Computed values

Crystal & Space group & Theory & Result \\
\hline
rhombohedral La$_{4}$Ni$_{3}$Pb$_{4}$ & R3, No. 146 & r2SCAN & 5d-projected electron count per La site in the occupied bands 2.2; La 5d-band center vs. E$_{F}$ (occupied states) -1.98 eV; 4f-projected electron count per La site in the occupied bands 0.2; La 4f-band center vs. E$_{F}$ (occupied states) -1.53 eV; 3d-projected electron count per Ni site in the occupied bands 8.9; Ni 3d-band center vs. E$_{F}$ (occupied states) -1.83 eV \\
rhombohedral Mn$_{3}$Ti$_{3}$S$_{8}$ & R$\bar{3}$m, No. 166 & r2SCAN & magnetization 0.13 T; degree of spin polarisation at the Fermi energy -99 % \\
trigonal In$_{2}$As & P$\bar{3}$m1, No. 164 & r²SCAN+rVV10 & formation enthalpy -0.2 eV atom⁻¹ \\
Sc5Co & C2/m & r2SCAN & bulk modulus 61 GPa \\
orthorhombic LaSbO$_{2}$Se & Cmcm, No. 63 & HSE06 & theoretical E$_{gap}$ 3.1 eV \\
monoclinic Y$_{4}$CuIn & P2$_{1}$/m, No. 11 & r2SCAN & D$_{calc}$ 5.47 g/cm3 \\
orthorhombic Y$_{3}$Pt$_{2}$Si$_{3}$ & Cmcm, No. 63 & r2SCAN & G 68.7 GPa; tensile modulus 172 GPa; transverse contraction ratio 0.25; D$_{calc}$ 7.85 g/cm3; B 113 GPa; universal anisotropy factor A$_{U}$ 0.07 \\
monoclinic CaMg$_{5}$Se$_{6}$ & C2/m, No. 12 & r2SCAN & pressure coefficient of the band gap dE_g/dP 28.9 meV/GPa; theoretical volume deformation potential of the band gap a$_{V}$ -1.82 eV; B 62.9 GPa \\